Simulation summary

Within ωB97M-V//ωB97X-D3(BJ), the gas-phase electron-impact dissociative ionization SiF3Br + e⁻ → F⁺ + SiF2Br + 2e⁻ (remark: not checked against measurements) is found to have a thermochemical reaction threshold ΔE(0 K) of 24.26 eV.
Within B2GP-PLYP-D3(BJ)//ωB97X-D3(BJ), the gas-phase dissociative electron attachment e⁻ + ZnMeEt → ZnMe⁻ + C2H5 (remark: not checked against measurements) is found to have a thermochemical reaction threshold ΔE(0 K) of 2.05 eV.
the gas-phase ion-pair formation e⁻ + NiF(dmamp) → NiF⁻ + dmamp⁺ (rearranged) + e⁻ (dmamp: 1-dimethylamino-2-methyl-2-propoxo) was studied in ωB97M-V//ωB97X-D3(BJ) (remark: not checked against measurements; a ground state's spin is unsure; an electronic state is unsure), where its thermochemical reaction threshold ΔE(0 K) equals 7.76 eV.
Within CCSD(T)//ωB97X-D3(BJ), the gas-phase electron-impact dissociative ionization PbF3 + e⁻ → F⁺ + PbF2 + 2e⁻ (remark: not checked against measurements) is found to have a thermochemical reaction threshold ΔE(0 K) of 18.64 eV.
the gas-phase ion-pair formation e⁻ + Si(iPr)Cl3 → SiCl3⁻ + iPr⁺ + e⁻ was studied in PBE0-D3(BJ)//ωB97X-D3(BJ) (remark: not checked against measurements), where its thermochemical reaction threshold ΔE(0 K) equals 8.12 eV.
the gas-phase dissociative electron attachment e⁻ + CH2FBr → CH2F⁻ + Br was studied in B2GP-PLYP-D3(BJ)//ωB97X-D3(BJ) (remark: not checked against measurements), where its thermochemical reaction threshold ΔE(0 K) equals 2.74 eV.
Within r²SCAN-D4//ωB97X-D3(BJ), the gas-phase dissociative electron attachment e⁻ + CrF4 → CrF3⁻ + F (remark: not checked against measurements) is found to have a thermochemical reaction threshold ΔE(0 K) of 2.32 eV.
the gas-phase dissociative ionization e⁻ + SiCl3(OiPr) → SiCl2(OiPr)⁺ + Cl + 2 e⁻ was studied in r²SCAN-D4//ωB97X-D3(BJ) (remark: not checked against measurements), where its thermochemical reaction threshold ΔE(0 K) equals 11.84 eV.